Ge₂Li₂O₅ (space group P4/nmm)
functional: r2SCAN
density ρ: 4.27 g/cm^3
ΔE vs. competing phases: 46 meV per atom
E_coh per atom: 4.77 eV atom⁻¹